First-principles data

Crystal  System  Functional  Remark  Built-in voltage (ΦBn,top − ΦBn,bottom)/q at D = 0 [V]
short-circuited Ru(0001)/Pca2_1-Hf0.5Zr0.5O2(111)/Ru(0001) heterostructure  6 cation planes thick, ordered alloy, hcp Ru strained to fit the film, abrupt single-domain model, polarization counted from cubic fluorite, with Al in place of all the outermost cations and 1/2 O removed for each outermost cation at its top interface  LDA on r2SCAN+rVV10 geometries  not checked against measurements; such voltages were far off in lab checks, mostly with the wrong sign  -0.02